Calculated properties

We ran DFT (r2SCAN) on V₂TaTiO₈ (space group P2/m) (remark: doubtful: it includes the strain energy of another functional's geometry) and found that its ΔH_mix relative to TiV₃O₈ (P2/m) and TiTa₃O₈ (P2/m) is -75.67 meV atom⁻¹.